Calculated properties

Formula & Symmetry & System & Method & Remark & Result \\
\hline
a-InGaZnO4 at a low density of 5.53 g/cm³ & - & O atom (bonded to 3 In and 1 Zn at 1.92 to 2.37 Å), defect-free, quenched sample 7 & HSE06 on r²SCAN geometries & such values missed their lab check; a learned potential made the glass & ¹⁷O NMR quadrupolar coupling parameter C_Q -2.74 MHz \\
WC-type TaN & - & Ta-site Pt (PtTa) & DFT (r2SCAN) & not checked against measurements & V_rel 2.2 Å^3; formation energy sensitivity to equibiaxial tensile strain in the (001) plane, ∂E_form/∂ε -122 meV/%; formation energy change per unit tensile strain under [100] uniaxial stress -43 meV/% \\
Si(100)-(2×1) with two H per dimer, one on each dimer atom & - & reaction Si-H* + Ru(EtCp)(dmpd) → Si-Ru(EtCp)* + Hdmpd (Ru(EtCp)(dmpd) = (2,4-dimethylpentadienyl)(ethylcyclopentadienyl)ruthenium), 1.18 nm² cell, gas at 10 Pa & transition-state theory on optB88-vdW//r²SCAN+rVV10 & r2SCAN+rVV10 missed its lab check on sticking probabilities; crowded by its periodic images & log10 of the net turnover frequency in s⁻¹ at 150 °C, neglecting competing reactions -8.5; log10 of the net turnover frequency in s⁻¹ at 250 °C, neglecting competing reactions -7.0; log10 of the net turnover frequency in s⁻¹ at 350 °C, neglecting competing reactions -6.0; log10 of the net turnover frequency in s⁻¹ at 450 °C, neglecting competing reactions -5.2 \\
a-SiO2 slab with 4.1 surface OH per nm² & - & reaction O-H* + Ta(NMe2)5 → O-Ta(NMe2)4* + HNMe2 (Ta(NMe2)5 = pentakis(dimethylamido)tantalum) at a full inhibitor layer of (dimethylamino)trimethylsilane (bound by SiMe3(NMe2) + H* → SiC3H9* + C2H7N; 2.8 per nm²), less one molecule per cell,, 1.45 nm² cell, gas at 10 Pa & transition-state theory on ωB97M-V//r²SCAN+rVV10 & not checked against measurements; one patch of a glass that a learned potential made; the slab has a lower form; with estimated vibrations & Arrhenius activation energy of the reaction from the adsorbed state at 250 °C 0.63 eV; log10 of the rate constant from the adsorbed state in s⁻¹ at 250 °C 5.2; log10 kr (reverse reaction, kr in s⁻¹) at 250 °C 4.7; lg of the reactive collision probability at the surface at 250 °C -7.6 \\
surface reaction AlHI_ads → AlH_ads + I_ads on single-crystal Mo(110) & - & - & harmonic transition-state theory on r²SCAN+rVV10//rev-vdW-DF2 & the same calculation in rev-vdW-DF2 missed its lab check on barriers & 300 °C reverse rate constant per site at unit coverages, log10(k/s⁻¹) 8.5 \\
bare (111) face of copper & - & tricarbonyl(trimethylenemethane)ruthenium adsorbed on a full inhibitor layer of iodoethane (bound by EtI → C2H5* + I*; 2.7 per nm²), 1.48 nm² cell, gas at 10 Pa & transition-state theory on rev-vdW-DF2//r²SCAN+rVV10 & not checked against measurements; with estimated vibrations & log10 of the fractional coverage of physisorbed or chemisorbed intact molecules in equilibrium with the gas at 250 °C, not counting reactions -11.0 \\
Zr adsorbed on free-standing single-layer 2H-MoS2 & - & - & hybrid DFT (HSE06) & the same atoms are lower as another defect; not checked against measurements & charge-neutral formation energy, hcp Zr reference 3.20 eV \\
Ge dangling bond with mixed back-bonding (two Si, one Ge) near SiO2-covered relaxed Si0.25Ge0.75(001) & - & 0.9 Å into the Si0.25Ge0.75 from interface 1, total charge 0, reaction: Ge-H → bare Ge + H in a nearby bond & DFT (r2SCAN) & one path at one site in one model; the same calculation in HSE06 missed its lab check & forward activation energy 2.12 eV \\
alpha-Al2O3 & R-3c & Ge migration by the interstitial mechanism, path: the lowest for long-range travel within one plane, charge 0 & DFT (r2SCAN) & not checked against measurements & lowest principal value of the migration dipole tensor, P_saddle − ⟨P_ground⟩ with the ground state averaged over its orientations (positive when it dilates the lattice) -7.4 eV; intermediate principal value of the saddle-point elastic dipole tensor relative to the orientation-averaged ground state (positive = expansive) 9.2 eV; largest principal value of the saddle-point elastic dipole tensor relative to the orientationally averaged ground-state dipole tensor (positive for lattice expansion) 26.1 eV \\
pararammelsbergite (NiAs2) & - & r2SCAN structure, axes a < b < c & HSE06 + Boltzmann transport with a constant mean free path & not checked against measurements & transverse Lorentz-force magnetoresistance Δρ/ρ (mean over three axes, B × MFP = 100 T nm) 3.9 %; transverse Lorentz-force magnetoresistance Δρ/ρ (mean over three axes, B × MFP = 1000 T nm) 120 %; relative resistivity change from orbital motion in a longitudinal magnetic field, averaged over three axes at Bℓ = 100 T nm 1.0 %; relative resistivity change from orbital motion in a longitudinal magnetic field, averaged over three axes at Bℓ = 1000 T nm 14 % \\
β-Si3N4 & P63/m & Sb on Si's site, charge +1, no free-carrier scattering, averaged over directions & r²SCAN + T-matrix and Boltzmann transport & this method missed its lab check on dopants that give free carriers; the defect's scattering is probably a little low; may not be converged in the phonon mesh; this method makes the pure crystal's conductivity far too high & lattice heat conductivity for 1 × 10¹⁷ defects per cubic centimetre at 300 K 204 W/m-K; kL (300 K, defect conc. 1e18 cm⁻³) 195 W/m-K; κph (T = 300 K, n_def = 1 × 10¹⁹ cm⁻³) 151 W/m-K; lattice thermal conductivity κL (300 K, 1e20 defects/cm³) 71.4 W/m-K \\
aluminum-substituted HfO2 in the ferroelectric o-phase (Pca21) with a cation doping level of 6.25%, a compensating vacancy concentration of 1.56% of O sites and sequential dopant filling of adjacent (001) cation layers & - & stress-free, Hf30Al2O63 cell & DFT (LDA) & not checked against measurements & average high-frequency dielectric constant ε∞ 5.04 \\